Simulation summary

scalar-relativistic CCSD(T) gives a pair of neutral Li and Nb atoms in vacuum (spin treatment: unrestricted, state: lowest found) (remark: unlike r2SCAN's) an excess of α over β electrons at an interatomic distance of 0.45 Å of 0.00, an excess of α over β electrons at an interatomic distance of 0.5 Å of 0.00, an excess of α over β electrons at an interatomic distance of 1.3 Å of 0.00, an excess of α over β electrons at an interatomic distance of 1.4 Å of 0.00, an excess of α over β electrons at an interatomic distance of 1.5 Å of 0.00 and an excess of α over β electrons at an interatomic distance of 1.6 Å of 0.00. scalar-relativistic r2SCAN gives a single gas-phase pair of neutral As atoms (spin treatment: unrestricted, state: lowest found) an excess of α over β electrons at an interatomic distance of 0.6 Å of 2, an excess of α over β electrons at an interatomic distance of 0.7 Å of 0.00, an excess of α over β electrons at an interatomic distance of 0.8 Å of 0.00, an excess of α over β electrons at an interatomic distance of 0.9 Å of 0.00, an excess of α over β electrons at an interatomic distance of 1 Å of 0.00 and an excess of α over β electrons at an interatomic distance of 1.1 Å of 0.00. scalar-relativistic LDA gives a pair of neutral He and La atoms in vacuum (spin treatment: unrestricted, state: lowest found) (remark: unlike r2SCAN's) an excess of α over β electrons at an interatomic distance of 0.1 Å of 3, an excess of α over β electrons at an interatomic distance of 0.35 Å of 3, an excess of α over β electrons at an interatomic distance of 0.5 Å of 1, an excess of α over β electrons at an interatomic distance of 2.2 Å of 1, an excess of α over β electrons at an interatomic distance of 2.4 Å of 1 and an excess of α over β electrons at an interatomic distance of 2.6 Å of 1. scalar-relativistic r2SCAN predicts that an isolated pair of neutral Ne and La atoms (lowest electronic state found, spin-unrestricted) (remark: spin-contaminated, so the true ground state's may differ) has an excess of α over β electrons at an interatomic distance of 0.8 Å of 1, an excess of α over β electrons at an interatomic distance of 0.9 Å of 1, an excess of α over β electrons at an interatomic distance of 1 Å of 1, an excess of α over β electrons at an interatomic distance of 1.1 Å of 1, an excess of α over β electrons at an interatomic distance of 1.2 Å of 1 and an excess of α over β electrons at an interatomic distance of 1.3 Å of 1. scalar-relativistic r2SCAN predicts that a pair of neutral Ca and Tc atoms in vacuum (spin treatment: unrestricted, state: lowest found) has an excess of α over β electrons at an interatomic distance of 0.25 Å of 3, an excess of α over β electrons at an interatomic distance of 0.3 Å of 3, an excess of α over β electrons at an interatomic distance of 0.35 Å of 5, an excess of α over β electrons at an interatomic distance of 0.4 Å of 1, an excess of α over β electrons at an interatomic distance of 0.45 Å of 1 and an excess of α over β electrons at an interatomic distance of 0.5 Å of 1. scalar-relativistic MP2 gives an isolated pair of neutral Zn and W atoms (lowest electronic state found, spin-unrestricted) (remark: unlike r2SCAN's) an excess of α over β electrons at an interatomic distance of 1.2 Å of 4. scalar-relativistic CCSD(T) gives a pair of neutral Y and Xe atoms in vacuum (spin treatment: unrestricted, state: lowest found) (remark: unlike r2SCAN's) an excess of α over β electrons at an interatomic distance of 1.5 Å of 1. scalar-relativistic ωB97M-V gives an isolated pair of neutral Nb and In atoms (lowest electronic state found, spin-unrestricted) (remark: unlike r2SCAN's) an excess of α over β electrons at an interatomic distance of 0.4 Å of 2, an excess of α over β electrons at an interatomic distance of 0.45 Å of 2 and an excess of α over β electrons at an interatomic distance of 1.6 Å of 2. scalar-relativistic Hartree-Fock predicts that a pair of neutral Li and Cr atoms in vacuum (spin treatment: unrestricted, state: lowest found) (remark: unlike r2SCAN's) has an excess of α over β electrons at an interatomic distance of 0.2 Å of 1, an excess of α over β electrons at an interatomic distance of 0.25 Å of 1, an excess of α over β electrons at an interatomic distance of 1 Å of 5 and an excess of α over β electrons at an interatomic distance of 1.1 Å of 5. scalar-relativistic PBE0 predicts that a pair of neutral Cl and Hg atoms in vacuum (spin treatment: unrestricted, state: lowest found) (remark: unlike r2SCAN's) has an excess of α over β electrons at an interatomic distance of 0.35 Å of 1 and an excess of α over β electrons at an interatomic distance of 0.4 Å of 1. scalar-relativistic r2SCAN gives a pair of neutral Xe and Lu atoms in vacuum (spin treatment: unrestricted, state: lowest found) an excess of α over β electrons at an interatomic distance of 3.5 Å of 1 and an excess of α over β electrons at an interatomic distance of 3.75 Å of 1. scalar-relativistic r2SCAN gives a pair of neutral Si and Sb atoms in vacuum (spin treatment: unrestricted, state: lowest found) an excess of α over β electrons at an interatomic distance of 0.7 Å of 1, an excess of α over β electrons at an interatomic distance of 0.8 Å of 1, an excess of α over β electrons at an interatomic distance of 0.9 Å of 1, an excess of α over β electrons at an interatomic distance of 1 Å of 1, an excess of α over β electrons at an interatomic distance of 1.1 Å of 1 and an excess of α over β electrons at an interatomic distance of 1.2 Å of 1. scalar-relativistic CCSD(T) predicts that a pair of neutral Co and Sn atoms in vacuum (spin treatment: unrestricted, state: lowest found) (remark: less sure, as one determinant describes the pair poorly; unlike r2SCAN's) has an excess of α over β electrons at an interatomic distance of 1.2 Å of 3. scalar-relativistic PBE0 predicts that a pair of neutral He and Ru atoms in vacuum (spin treatment: unrestricted, state: lowest found) (remark: unlike r2SCAN's) has an excess of α over β electrons at an interatomic distance of 0.125 Å of 0.00 and an excess of α over β electrons at an interatomic distance of 0.15 Å of 0.00. scalar-relativistic r2SCAN gives a pair of neutral Na and Zn atoms in vacuum (spin treatment: unrestricted, state: lowest found) an excess of α over β electrons at an interatomic distance of 1 Å of 1, an excess of α over β electrons at an interatomic distance of 1.1 Å of 1, an excess of α over β electrons at an interatomic distance of 1.2 Å of 1, an excess of α over β electrons at an interatomic distance of 1.3 Å of 1, an excess of α over β electrons at an interatomic distance of 1.4 Å of 1 and an excess of α over β electrons at an interatomic distance of 1.5 Å of 1. scalar-relativistic Hartree-Fock predicts that a pair of neutral Ga and Tl atoms in vacuum (spin treatment: unrestricted, state: lowest found) (remark: unlike r2SCAN's) has an excess of α over β electrons at an interatomic distance of 0.4 Å of 0.00. scalar-relativistic r2SCAN gives a pair of neutral Xe and Os atoms in vacuum (spin treatment: unrestricted, state: lowest found) an excess of α over β electrons at an interatomic distance of 0.4 Å of 0.00, an excess of α over β electrons at an interatomic distance of 0.45 Å of 0.00, an excess of α over β electrons at an interatomic distance of 0.5 Å of 0.00, an excess of α over β electrons at an interatomic distance of 0.6 Å of 2, an excess of α over β electrons at an interatomic distance of 0.7 Å of 0.00 and an excess of α over β electrons at an interatomic distance of 0.8 Å of 0.00. scalar-relativistic r2SCAN gives a pair of neutral Sn and Au atoms in vacuum (spin treatment: unrestricted, state: lowest found) an excess of α over β electrons at an interatomic distance of 1 Å of 1, an excess of α over β electrons at an interatomic distance of 1.1 Å of 1, an excess of α over β electrons at an interatomic distance of 1.2 Å of 3, an excess of α over β electrons at an interatomic distance of 1.3 Å of 3, an excess of α over β electrons at an interatomic distance of 1.4 Å of 3 and an excess of α over β electrons at an interatomic distance of 1.5 Å of 1. scalar-relativistic LDA gives an isolated pair of neutral As and Lu atoms (lowest electronic state found, spin-unrestricted) (remark: unlike r2SCAN's) an excess of α over β electrons at an interatomic distance of 1.2 Å of 0.00. scalar-relativistic r2SCAN predicts that a pair of neutral Ge and Rb atoms in vacuum (spin treatment: unrestricted, state: lowest found) has an excess of α over β electrons at an interatomic distance of 0.3 Å of 1, an excess of α over β electrons at an interatomic distance of 0.35 Å of 1, an excess of α over β electrons at an interatomic distance of 0.4 Å of 1, an excess of α over β electrons at an interatomic distance of 0.45 Å of 1, an excess of α over β electrons at an interatomic distance of 0.5 Å of 3 and an excess of α over β electrons at an interatomic distance of 0.6 Å of 3. scalar-relativistic r2SCAN gives a pair of neutral F and Ca atoms in vacuum (spin treatment: unrestricted, state: lowest found) an excess of α over β electrons at an interatomic distance of 0.4 Å of 3, an excess of α over β electrons at an interatomic distance of 0.45 Å of 3, an excess of α over β electrons at an interatomic distance of 0.5 Å of 3, an excess of α over β electrons at an interatomic distance of 0.7 Å of 1, an excess of α over β electrons at an interatomic distance of 0.8 Å of 1 and an excess of α over β electrons at an interatomic distance of 0.9 Å of 1. scalar-relativistic CCSD(T) predicts that a pair of neutral Sr and In atoms in vacuum (spin treatment: unrestricted, state: lowest found) (remark: unlike r2SCAN's) has an excess of α over β electrons at an interatomic distance of 0.4 Å of 1, an excess of α over β electrons at an interatomic distance of 0.6 Å of 3 and an excess of α over β electrons at an interatomic distance of 2.8 Å of 1. scalar-relativistic ωB97M-V gives a pair of neutral Lu and Tl atoms in vacuum (spin treatment: unrestricted, state: lowest found) (remark: unlike r2SCAN's) an excess of α over β electrons at an interatomic distance of 1.5 Å of 2. scalar-relativistic ωB97M-V predicts that a pair of neutral Cu and Lu atoms in vacuum (spin treatment: unrestricted, state: lowest found) (remark: unlike r2SCAN's) has an excess of α over β electrons at an interatomic distance of 1.8 Å of 0.00. scalar-relativistic LDA predicts that a pair of neutral Sr and La atoms in vacuum (spin treatment: unrestricted, state: lowest found) (remark: unlike r2SCAN's) has an excess of α over β electrons at an interatomic distance of 1.5 Å of 3, an excess of α over β electrons at an interatomic distance of 2.2 Å of 1 and an excess of α over β electrons at an interatomic distance of 2.4 Å of 1. scalar-relativistic MP2 predicts that a pair of neutral He and Cd atoms in vacuum (spin treatment: unrestricted, state: lowest found) (remark: unlike r2SCAN's) has an excess of α over β electrons at an interatomic distance of 0.3 Å of 0.00. scalar-relativistic r2SCAN gives a pair of neutral Ti and Te atoms in vacuum (spin treatment: unrestricted, state: lowest found) an excess of α over β electrons at an interatomic distance of 0.7 Å of 0.00, an excess of α over β electrons at an interatomic distance of 0.8 Å of 0.00, an excess of α over β electrons at an interatomic distance of 0.9 Å of 0.00, an excess of α over β electrons at an interatomic distance of 1 Å of 0.00, an excess of α over β electrons at an interatomic distance of 1.1 Å of 4 and an excess of α over β electrons at an interatomic distance of 1.2 Å of 4. scalar-relativistic r2SCAN predicts that a pair of neutral Mg and Ni atoms in vacuum (spin treatment: unrestricted, state: lowest found) has an excess of α over β electrons at an interatomic distance of 0.45 Å of 0.00, an excess of α over β electrons at an interatomic distance of 0.5 Å of 0.00, an excess of α over β electrons at an interatomic distance of 0.6 Å of 2, an excess of α over β electrons at an interatomic distance of 0.7 Å of 2, an excess of α over β electrons at an interatomic distance of 0.8 Å of 2 and an excess of α over β electrons at an interatomic distance of 0.9 Å of 2. scalar-relativistic r2SCAN predicts that an isolated pair of neutral Ti and Bi atoms (lowest electronic state found, spin-unrestricted) has an excess of α over β electrons at an interatomic distance of 1.3 Å of 3, an excess of α over β electrons at an interatomic distance of 1.4 Å of 3, an excess of α over β electrons at an interatomic distance of 1.5 Å of 3, an excess of α over β electrons at an interatomic distance of 1.6 Å of 3, an excess of α over β electrons at an interatomic distance of 1.8 Å of 3 and an excess of α over β electrons at an interatomic distance of 2 Å of 3. scalar-relativistic CCSD(T) predicts that a pair of neutral Be and Rb atoms in vacuum (spin treatment: unrestricted, state: lowest found) (remark: unlike r2SCAN's) has an excess of α over β electrons at an interatomic distance of 1.6 Å of 1 and an excess of α over β electrons at an interatomic distance of 1.8 Å of 1. scalar-relativistic LDA predicts that a pair of neutral Sr and Te atoms in vacuum (spin treatment: unrestricted, state: lowest found) (remark: unlike r2SCAN's) has an excess of α over β electrons at an interatomic distance of 0.45 Å of 2 and an excess of α over β electrons at an interatomic distance of 1.4 Å of 0.00. scalar-relativistic r2SCAN predicts that a pair of neutral As and Rh atoms in vacuum (spin treatment: unrestricted, state: lowest found) has an excess of α over β electrons at an interatomic distance of 1.3 Å of 0.00, an excess of α over β electrons at an interatomic distance of 1.4 Å of 0.00, an excess of α over β electrons at an interatomic distance of 1.5 Å of 0.00, an excess of α over β electrons at an interatomic distance of 1.6 Å of 0.00, an excess of α over β electrons at an interatomic distance of 1.8 Å of 0.00 and an excess of α over β electrons at an interatomic distance of 2 Å of 0.00.